r2SCAN run on amorphous In2O3, In atom (bonded to 5 O at 2.09 to 2.26 Å), defect-free, quenched sample 4 (remark: such values missed their lab check, which had only other elements; a learned potential made the glass) finished: ¹¹⁵In nuclear quadrupole coupling constant (C_Q) = 152 MHz, η (EFG) = 0.87
r2SCAN run on zinc-blende AlP (space group F-43m), Ge on Al's site, charge +1 finished: Ge displacement from the ideal lattice site = 0.00 angstrom
PBEsol on HSE06 geometries run on disilicon dinitride oxide (space group Cmc2_1, no. 36), C at the N position next to C at the N position, charge +1, spin 1/2, about C1 symmetry, nucleus: C with 3 Si at 1.84 to 1.86 Å, part of the defect, 2.68 Å from the atom with the most spin (remark: this charge is never the stable one) finished: ¹³C Fermi contact term a = 9.00 MHz, ¹³C anisotropic hyperfine parameter b (A∥ = a + 2b) = 11.0 MHz, atomic spin population (Voronoi partitioning) = 0.125 electrons
HSE06 on r2SCAN+rVV10 geometries run on Zn+Hf co-substituted GaN in the zinc blende structure (cation site fractions: Zn 8.33%, Hf 8.33%), σ = 0, single SQS configuration, Ga40Zn4Hf4N48 (remark: not checked against measurements) finished: total energy difference with respect to the wurtzite phase = 14.4 meV per formula unit
r2SCAN ΔSCF on r2SCAN+rVV10 geometries run on β-Si3N4(0001) (6.0 NH2/nm², 6.0 NH/nm²), C atom (bonded to 3 H and Zn; one of 2 alike) of intact adsorbed ZnMe2, θ = 0.67 nm⁻² (remark: its lab check passed, but had no case like this) finished: C 1s XPS peak position on a binding-energy scale zeroed at the adsorbate-free surface's vacuum level and calibrated with one measured line = 287.20 eV
HSE06+D3(BJ)//r2SCAN+rVV10 run on a single Al adatom on monolayer MoS2, unreacted with the surface (remark: the same calculation in r2SCAN+rVV10 missed its lab check; the program warned about an electronic state) finished: adatom adsorption energy vs. free atom, sign chosen so that positive means bound = 1.71 eV
ωB97X-D3(BJ) run on gaseous VOF⁺, doublet, cation of: fluorooxovanadium finished: net Hirshfeld charge on the V atom = 1.27 e, net Hirshfeld charge on the O atom = -0.13 e, net Hirshfeld charge on the F atom = -0.15 e, net Hirshfeld spin population at the V site = 1.07, net Hirshfeld spin population at the O site = -0.12, net Hirshfeld spin population at the F site = 0.05
ωB97X-D3(BJ) run on gaseous In(OSiH3)⁻, doublet, anion of: (siloxo)indium finished: net Hirshfeld charge on the In atom = -0.36 e, Hirshfeld charge on the siloxo ligand = -0.64 e, net Hirshfeld spin population at the In site = 0.91, Hirshfeld spin population on the siloxo ligand = 0.09
HISS + transition-state theory with a kT/h prefactor run on unsaturated Si bond on an Si atom bonded to one Ge, one O and one Si near the interface of HfO2/SiO2 on Si0.5Ge0.5(001) with the in-plane lattice constant of Si, 0.4 Å into the Si0.5Ge0.5 from interface 4, the lower (001) face of Si0.5Ge0.5 against SiO2, total charge +1, reaction: Si-H + H on an anion → bare Si + H2 (remark: one path at one site in one model; the same calculation in HSE06 missed its lab check) finished: common logarithm of the zero-point-corrected back-reaction rate in s⁻¹ at 125 °C = 3.7, common logarithm of the zero-point-corrected back-reaction rate in s⁻¹ at 400 °C = 7.7
one-shot HSE06 on r2SCAN+rVV10 orbitals and geometries run on free-standing (101) slab of polar orthorhombic (Pca21) HfO2 with 12 cation layers, polar axis along c, 1×2 supercell, 1 O²⁻ transferred from the negative to the positive surface per 73 Å² (remark: not checked against measurements) finished: surface formation energy (mean of both faces) = 1.76 J/m^2, energy with respect to the bulk monoclinic (P21/c) phase = 405.4 meV per cation, E(parent bulk) − E(monoclinic P21/c bulk) = 71.9 meV per cation, energy change ΔE on adding charges to the faces of the bare film, per pair (negative if exothermic) = -2.643 eV, ionisation potential shift relative to the clean slab (measured from the bulk valence band maximum, averaged over the two faces) = 0.10 eV
scalar-relativistic CCSD(T) run on an isolated pair of neutral Be and Na atoms, lowest electronic state found, relative to the separate atoms (remark: not checked against measurements) finished: potential energy of interaction with the atoms 0.05 Å apart = 9151.2 eV, potential energy of interaction with the atoms 0.07 Å apart = 5875.2 eV, potential energy of interaction with the atoms 0.1 Å apart = 3534.2 eV, potential energy of interaction with the atoms 0.125 Å apart = 2495.4 eV, potential energy of interaction with the atoms 0.15 Å apart = 1837.4 eV, potential energy of interaction with the atoms 0.2 Å apart = 1089.0 eV
r2SCAN-D4/SMD//B3LYP-D4 with no outer waters run on the aqueous conversion of [Ni(C6H5O7)(OH)(H2O)2]²⁻ (octahedral, triplet, ligand bound by 1 alcohol OH and 2 carboxyl O, protonated at coordinated alcohol O) to [Ni(C6H5O7)(OH)(H2O)]²⁻ (square pyramidal, triplet, ligand bound by 1 alcohol OH and 2 carboxyl O, protonated at coordinated alcohol O), balanced by liquid water; ligand, in any protonation state: citrate (remark: not checked against measurements) finished: ΔG⦵ at 25 °C = 12.8 kJ mol⁻¹
rev-vdW-DF2 run on the reaction 21/4 RhSi(s) + RhF6(g) → 5/4 Rh5Si3(s) + 3/2 SiF4(g) (remark: this method missed its lab check, putting depositions too far uphill) finished: electronic energy change of the reaction, ΔE = -13.65 eV, free energy change of the reaction at 200 °C, 1 bar of each gas = -14.09 eV, free energy change of the reaction at 300 °C, 1 bar of each gas = -14.18 eV, free energy change of the reaction at 400 °C, 1 bar of each gas = -14.28 eV
rev-vdW-DF2 run on O adatom on Al/Co-terminated CoAl(110) (remark: this method missed its lab check) finished: formation energy relative to H2O(g) and H2(g) = -0.77 eV
ωB97M-V//r2SCAN+rVV10 run on amorphous SiO2 with 4.1 OH per nm², reaction Mo(CO)6 → Mo(CO)5* + CO at a full inhibitor layer of bis(dimethylamino)dimethylsilane (bound by SiMe2(NMe2)2 + H* → SiC4H12N* + C2H7N; 2.1 per nm²), 1.45 nm² cell (remark: not checked against measurements; one patch of a glass that a learned potential made; the slab has a lower form) finished: ΔE‡ relative to the separated reactants = 0.79 eV, activation energy from the adsorbed state = 1.40 eV, inhibitor-induced shift in transition-state energy (inhibited minus uninhibited surface, each at its best site) = 0.57 eV, energy change of reaction from isolated reactants to adsorbed products = 0.53 eV, ΔE, separated reactants → separated products = 0.65 eV
RPBE//r2SCAN+rVV10 run on α-phase Al2O3(0001) surface after hydroxylation, with an areal density of bridging OH of 15.3 nm⁻², reaction O-H* + (O)2MoF4* → (O)3MoF3* + HF (later ligand exchange; following O-H* + MoF6 → O-MoF5* + HF and then O-H* + O-MoF5* → (O)2MoF4* + HF; the grafted Mo is bonded to two O and one OH of the surface), slab model with a 1.37 nm² lateral cell (remark: not checked against measurements) finished: reaction energy including product desorption = 0.32 eV, best-site reaction energy, products separated = -0.56 eV, ΔE(ads. products), pre-desorption reaction energy = 0.17 eV, E_des of the gaseous product = 0.15 eV
r2SCAN run on titanium nitride (space group Fm-3m, no. 225), Al at the Ti position, chemical potentials bounded by the elemental phases or spontaneous vacancy formation, competing compounds not considered (remark: not checked against measurements) finished: Al impurity formation energy in the Ti-rich limit, referenced to bulk Al = 0.75 eV, Al impurity formation energy in the N-rich limit, referenced to bulk Al = -1.46 eV
r2SCAN on r2SCAN+rVV10 geometries run on p(2×1)-O/Mo(110) (0.5 ML, threefold hollow), surface Mo atom (bonded to O, H and 10 Mo; 1.2 Å below the adsorbate-free surface's top heavy atom; one of 2 alike) beside reacted SiH4 (split into SiH3 (on O) and H (on Mo)), θ = 0.89 nm⁻² (remark: other products may be lower) finished: ground-state Bader charge of Mo = 0.47 e, net Bader charge of the core-ionized molybdenum atom, core-hole charge included = 0.02 e
r2SCAN+rVV10 run on W(110) (clean surface), reaction SiH2(NEt2)2 → SiH(NEt2)2* + H* (SiH2(NEt2)2 = bis(diethylamino)silane) at a full inhibitor layer of butanethiol (bound by BuSH → C4H9* + S* + ½ H2; 2.7 per nm²), less one molecule per cell,, 1.48 nm² of surface per supercell (remark: an unconfirmed saddle) finished: qB(reacting W, TS) from Bader charge analysis = 0.14 e, qB(reacting Si, TS) from Bader charge analysis = 1.89 e, qB(reacting H, TS) from Bader charge analysis = -0.39 e
ωB97X-D3(BJ) run on gaseous CH2FCH2F, name: 1,2-difluoroethane finished: Hirshfeld atomic charge of each F = -0.12 e, net charge on each CH2 group from Hirshfeld population analysis = 0.12 e
binary-encounter-Bethe (BEB) theory on Hartree-Fock orbitals with an ωB97M-V threshold run on gaseous GaCl2(OPh), name: dichloro(phenoxo)gallium (remark: not checked against measurements) finished: total electron-impact ionization cross section at 10 eV = 0.341 Å², total electron-impact ionization cross section at 12 eV = 1.04 Å², total electron-impact ionization cross section at 15 eV = 2.85 Å², total electron-impact ionization cross section at 20 eV = 7.32 Å², total electron-impact ionization cross section at 30 eV = 14.0 Å², total electron-impact ionization cross section at 50 eV = 20.0 Å²
HSE06 on r2SCAN+rVV10 geometries run on Mn-doped m-Hf0.5Zr0.5O2 (P21/c), 6.25 cat% Mn, with 3.12% compensating O vacancies, σ = 0, single SQS configuration, Hf15Zr15Mn2O62 (remark: not checked against measurements) finished: theoretical band gap Eg (counting any defect levels) = 3.81 eV
LAK on r2SCAN geometries run on InGaZnO4 (amorphous, low density, 5.53 g/cm³), Zn atom (bonded to 4 O; 3.97 Å from the defect) at an O vacancy (charge 0; the missing O was bonded to 1 Ga and 2 Zn; nearest metals Zn at 1.7 Å, Ga at 1.9 Å, Zn at 2.5 Å, Zn at 3.3 Å and Ga at 3.8 Å) (remark: such values missed their lab check; a learned potential made the glass; it may ionize in a larger cell) finished: C_Q(⁶⁷Zn) = -21.1 MHz
r2SCAN+rVV10 with HSE06 band edges run on h-boron nitride, Ca at the B position, optimal growth conditions for doping, Ca at -1.6 eV and B at -1.77 eV on a chemical-potential scale where the pure elements are 0 (remark: not converged with the cell's size; not checked against measurements) finished: formation energy in the +1 charge state with the Fermi level at the valence band maximum = 3.96 eV, formation energy in the 0 charge state with the Fermi level at the valence band maximum = 5.42 eV, formation energy in the -1 charge state with the Fermi level at the valence band maximum = 7.90 eV, midgap formation energy = 5.15 eV